| Compound | Space group | Method | Bulk modulus [GPa] |
|---|---|---|---|
| Nb₂MnFeRuSi | P2₁/m, no. 11 | r2SCAN | 207 |
| MgBe4Se2S3 | C2 | r²SCAN+rVV10 | 82 |
| potassium tantalum selenide (K₂TaSe₂) | P6₃/mmc, no. 194 | r²SCAN+rVV10 | 36 |
| BiAlHf₂Ti₄O₁₆ | P2/c, no. 13 | r²SCAN+rVV10 | 199 |
| Ra₂InSb₂F | P2₁2₁2₁, no. 19 | r²SCAN+rVV10 | 35 |
| SrLaInSeS3 | Pnma | r²SCAN+rVV10 | 65 |
| scandium tungsten oxide (ScWO₅) | C2/c, no. 15 | r²SCAN+U | 29 |
| calcium tin telluride (CaSnTe₂) | R3̄m, no. 166 | r²SCAN+rVV10 | 43 |